Experiment gives unstrained Mn3Ge (D0_22, I4/mmm) a saturation moment per atom of 0.23 μB (298 K, composition Mn3.4Ge). According to SCAN+rVV10, L12 Mn3Ge in Pm-3m ([001] axis strained uniaxially by +1.2%) has a net spin moment of 1.76 μ_B/atom.
According to r2SCAN+D3(BJ), Pd7Cd in Fm-3m has a calculated bandgap energy of 0.00 eV.
At the r²SCAN level, LiAgSr2As2 in P-4m2 shows an average volume per atom of 24.0 Å³ per atom.
At the PET-MAD-S 1.6 (machine-learned potential) level, CaLa2Zn3 in P4/mmm shows a shear modulus (VRH average) of 18.66 GPa, a Young's modulus (Voigt–Reuss–Hill average) of 48.40 GPa, a second-order elastic constant C11 of 53.59 GPa, a second-order elastic constant C12 of 31.04 GPa, a second-order elastic constant C13 of 31.96 GPa and a second-order elastic constant C33 of 62.12 GPa.
According to GGA-PBEsol, Mg3MoP4 in Pmn21 ([100] axis strained uniaxially by +1%) has an average volume per atom of 23.4 Å³ per atom.
At the HSE level, CoNi3Ag2 in P2/m (remark: doubtful: the cell isn't fully relaxed) shows a calculated bandgap energy of 0.00 eV.
At the r²SCAN level, PbSn4SeTe4 in I4mm (+2% (100) biaxial strain) shows a strain energy of 4.345 meV per atom and an avg. in-plane stress (+ = tension) of 1.040 GPa.
According to Stillinger-Weber (force field), Cd3Zn2S4Te in R3m has a second-order elastic constant C44 of 31.99 GPa, a Voigt-Reuss-Hill Poisson ratio ν_VRH of 0.286, a polycrystalline longitudinal sound velocity of 5.078 km/s, a transverse sound velocity vt of the polycrystalline aggregate of 2.780 km/s and a Debye temperature from elastic constants of 318.0 K.
According to r²SCAN, Sc2RuIn in P4/mmm (pressurized to 1.5 GPa) has a lowest zone-centre optic mode frequency (negative when imaginary) of 113.6 cm⁻¹.
At the r²SCAN level, Al5As2Sb3 in R-3m shows a bulk elastic modulus of 73 GPa.
At the GGA-PBEsol level, LiLa2RuO6 in C2/m (remark: not the ground state) shows a lowest zone-centre optic mode frequency (negative when imaginary) of 81.85 cm⁻¹.
At the GGA-PBEsol level, Ti2C in P-3m1 shows an average DOS within approximately ±0.2 eV of the Fermi level of 0.758 states/eV per atom and an average Fermi velocity of 2.429 10⁵ m/s.